P6_3mc AlN, (0001)-oriented film at +2% epitaxial strain, biaxial, uniform switching through the hexagonal layered (h-BN-type) phase; r²SCAN+rVV10 (remark: not checked against measurements); switching barrier: 282.4 meV per formula unit
Al- and Ta-codoped o-Hf0.5Zr0.5O2 (Pca2₁), Al at 6.25% and Ta at 6.25% of the cation sublattice, zero stress, single Hf14Zr14Al2Ta2O64 SQS, lowest-energy unconstrained switching path found, 32 f.u. reversed; r²SCAN (remark: not checked against measurements); switching barrier: 22.8 meV per formula unit
Gd-substituted polar orthorhombic Hf0.5Zr0.5O2 with Gd on 6.25% of cation sites and 1.56% of the O sites vacant to compensate it, (111) layer, +3% biaxial strain, one quasi-random Hf15Zr15Gd2O63 structure, lowest polarization-inversion path found with no constraint on the path, 32 formula units; HSE06 on r²SCAN+rVV10 geometries (remark: not checked against measurements); switching barrier: 14.0 meV per formula unit
Sn-doped polar orthorhombic ZrO2 (Pca2₁) with Sn on 3.12% of cation sites, fully relaxed, one Zr31SnO64 SQS, uniform shift-across (SA) switching path through Pbcm, O passing through the cation planes; LDA (remark: not checked against measurements); switching barrier: 130.6 meV per formula unit; energy of the reversed state relative to the start, with the dopants left in place: 0.1 meV per formula unit; spontaneous polarization (half the charge switched along c): 66.8 μC/cm²